DD-r2SCAN predicts that F on O's site next to Ge on Y's site in cubic Y2O3 in Ia-3 (in its lowest form at each charge) (remark: not checked against measurements) has a min eig(P$_{ij}$), elastic dipole tensor, q = +2, E$_{F}$ − E$_{VBM}$ = 0 (positive for expansion) of -10.8 eV, a middle eigenvalue of the elastic dipole tensor, charge state +2, E$_{F}$ at the valence band maximum (positive for lattice expansion) of -10.3 eV and a P$_{max}$(q = +2, E$_{F}$ = E$_{VBM}$), largest eigenvalue of the elastic dipole tensor (positive = expansion) of -6.5 eV.
DFT-r2SCAN predicts that the zirconium–nitrogen complex (ZrGa–NO) in β-Ga$_{2}$O$_{3}$ in C2/m (in its lowest form at each charge) (remark: the pair may not be bound; the supercell may bias an open shell's anisotropy; not checked against measurements) has a min eig(P$_{ij}$), elastic dipole tensor, q = +1, E$_{F}$ − E$_{VBM}$ = 0 (positive for expansion) of 7.3 eV, a middle eigenvalue of the elastic dipole tensor, charge state +1, E$_{F}$ at the valence band maximum (positive for lattice expansion) of 11.9 eV and a P$_{max}$(q = +1, E$_{F}$ = E$_{VBM}$), largest eigenvalue of the elastic dipole tensor (positive = expansion) of 14.9 eV.
DFT-r2SCAN predicts that the vacancy–beryllium complex (VGa–BeGa) in GaN (in its lowest form at each charge) (remark: the spin is unsure; not checked against measurements) has a min eig(P$_{ij}$), elastic dipole tensor, q = -1, E$_{F}$ − E$_{VBM}$ = 0 (positive for expansion) of -7.5 eV, a middle eigenvalue of the elastic dipole tensor, charge state -1, E$_{F}$ at the valence band maximum (positive for lattice expansion) of -5.0 eV and a P$_{max}$(q = -1, E$_{F}$ = E$_{VBM}$), largest eigenvalue of the elastic dipole tensor (positive = expansion) of -3.8 eV.
DFT-HSE06 predicts that the sulfur–calcium complex (SN–CaAl) in AlN (in its lowest form at each charge) (remark: not checked against measurements) has a minimum principal component of the elastic dipole tensor for q = 0 (positive = expansive) of 24.8 eV, an intermediate eigenvalue of the elastic dipole tensor in charge state 0 (positive for lattice expansion) of 35.8 eV and a largest principal value of the elastic dipole tensor in charge state 0 (positive for lattice expansion) of 35.8 eV.
DFT-r2SCAN predicts that Mg on In's site next to Si on In's site in bixbyite In2O3 in Ia-3 (in its lowest form at each charge) (remark: not checked against measurements) has a minimum principal component of the elastic dipole tensor for q = 0 (positive = expansive) of -16.8 eV, an intermediate eigenvalue of the elastic dipole tensor in charge state 0 (positive for lattice expansion) of -13.6 eV and a largest principal value of the elastic dipole tensor in charge state 0 (positive for lattice expansion) of -9.3 eV.
DFT-r2SCAN predicts that the sodium–gallium complex (Na$_\text{i}$–Ga$_\text{Si}$) in α-quartz SiO$_{2}$ (in its lowest form at each charge) (remark: the supercell may bias an open shell's anisotropy; not checked against measurements) has a min eig(P$_{ij}$), elastic dipole tensor, q = +1, E$_{F}$ − E$_{VBM}$ = 0 (positive for expansion) of -1.2 eV, a middle eigenvalue of the elastic dipole tensor, charge state +1, E$_{F}$ at the valence band maximum (positive for lattice expansion) of 5.2 eV and a P$_{max}$(q = +1, E$_{F}$ = E$_{VBM}$), largest eigenvalue of the elastic dipole tensor (positive = expansion) of 11.2 eV.
DFT-HSE06 predicts that Sb on Si's site next to Zn on Si's site in diamond cubic Si in Fd-3m (in its lowest form at each charge) has a min eig(P$_{ij}$), elastic dipole tensor, q = -1, E$_{F}$ − E$_{VBM}$ = 0 (positive for expansion) of 7.3 eV, a middle eigenvalue of the elastic dipole tensor, charge state -1, E$_{F}$ at the valence band maximum (positive for lattice expansion) of 8.5 eV and a P$_{max}$(q = -1, E$_{F}$ = E$_{VBM}$), largest eigenvalue of the elastic dipole tensor (positive = expansion) of 8.5 eV.
DD-r2SCAN predicts that the zirconium–hafnium complex (ZrAl–HfAl) in α-Al$_{2}$O$_{3}$ in R-3c (in its lowest form at each charge) (remark: the supercell may bias an open shell's anisotropy; not checked against measurements) has a min eig(P$_{ij}$), elastic dipole tensor, q = +1, E$_{F}$ − E$_{VBM}$ = 0 (positive for expansion) of 34.4 eV, a middle eigenvalue of the elastic dipole tensor, charge state +1, E$_{F}$ at the valence band maximum (positive for lattice expansion) of 39.2 eV and a P$_{max}$(q = +1, E$_{F}$ = E$_{VBM}$), largest eigenvalue of the elastic dipole tensor (positive = expansion) of 39.2 eV.
DFT-r2SCAN gives Be on C's site next to S on C's site in C in Fd-3m (in its lowest form at each charge) a minimum principal component of the elastic dipole tensor for q = 0 (positive = expansive) of 23.5 eV, an intermediate eigenvalue of the elastic dipole tensor in charge state 0 (positive for lattice expansion) of 32.2 eV and a largest principal value of the elastic dipole tensor in charge state 0 (positive for lattice expansion) of 32.2 eV.
DFT-HSE06 gives the titanium–sodium complex (TiMg–NaMg) in MgO (in its lowest form at each charge) (remark: the supercell may bias an open shell's anisotropy; not checked against measurements) a minimum principal component of the elastic dipole tensor for q = 0 (positive = expansive) of 5.1 eV, an intermediate eigenvalue of the elastic dipole tensor in charge state 0 (positive for lattice expansion) of 6.4 eV and a largest principal value of the elastic dipole tensor in charge state 0 (positive for lattice expansion) of 7.2 eV.
DFT-HSE06 gives the scandium–boron complex (ScSi–BSi) in 4H-SiC (in its lowest form at each charge) (remark: not checked against measurements) a minimum principal component of the elastic dipole tensor for q = 0 (positive = expansive) of -13.5 eV, an intermediate eigenvalue of the elastic dipole tensor in charge state 0 (positive for lattice expansion) of 0.7 eV and a largest principal value of the elastic dipole tensor in charge state 0 (positive for lattice expansion) of 11.1 eV.
DFT-r2SCAN gives the arsenic–arsenic complex (AsGe–AsGe) in Ge (in its lowest form at each charge) (remark: the pair may not be bound) a min eig(P$_{ij}$), elastic dipole tensor, q = +1, E$_{F}$ − E$_{VBM}$ = 0 (positive for expansion) of 1.1 eV, a middle eigenvalue of the elastic dipole tensor, charge state +1, E$_{F}$ at the valence band maximum (positive for lattice expansion) of 1.1 eV and a P$_{max}$(q = +1, E$_{F}$ = E$_{VBM}$), largest eigenvalue of the elastic dipole tensor (positive = expansion) of 9.5 eV.
DD-r2SCAN gives the hydrogen–lanthanum complex (H$_\text{i}$–La$_\text{Hf}$) in baddeleyite-type HfO$_{2}$ (in its lowest form at each charge) (remark: not checked against measurements) a minimum principal component of the elastic dipole tensor for q = 0 (positive = expansive) of 12.9 eV, an intermediate eigenvalue of the elastic dipole tensor in charge state 0 (positive for lattice expansion) of 23.1 eV and a largest principal value of the elastic dipole tensor in charge state 0 (positive for lattice expansion) of 24.8 eV.
DFT-PBEsol predicts that the silver interstitial (Ag$_\text{i}$) in anatase TiO$_{2}$ (in the lowest form on its migration path) (remark: not checked against measurements) has a min eig(P$_{ij}$), elastic dipole tensor, q = +1, E$_{F}$ − E$_{VBM}$ = 0 (positive for expansion) of 9.8 eV, a middle eigenvalue of the elastic dipole tensor, charge state +1, E$_{F}$ at the valence band maximum (positive for lattice expansion) of 12.3 eV and a P$_{max}$(q = +1, E$_{F}$ = E$_{VBM}$), largest eigenvalue of the elastic dipole tensor (positive = expansion) of 12.3 eV.
DD-r2SCAN gives Hg on Ge's site in rutile GeO2 in P42/mnm (in its lowest form at each charge) (remark: the supercell may bias an open shell's anisotropy; not checked against measurements) a minimum principal component of the elastic dipole tensor for q = 0 (positive = expansive) of 14.8 eV, an intermediate eigenvalue of the elastic dipole tensor in charge state 0 (positive for lattice expansion) of 19.4 eV and a largest principal value of the elastic dipole tensor in charge state 0 (positive for lattice expansion) of 26.7 eV.
DD-r2SCAN gives B on Si's site next to P on Si's site in Si2N2O in Cmc21 (in its lowest form at each charge) (remark: the supercell may bias an open shell's anisotropy; not checked against measurements) a min eig(P$_{ij}$), elastic dipole tensor, q = +1, E$_{F}$ − E$_{VBM}$ = 0 (positive for expansion) of -20.3 eV, a middle eigenvalue of the elastic dipole tensor, charge state +1, E$_{F}$ at the valence band maximum (positive for lattice expansion) of -14.7 eV and a P$_{max}$(q = +1, E$_{F}$ = E$_{VBM}$), largest eigenvalue of the elastic dipole tensor (positive = expansion) of -12.6 eV.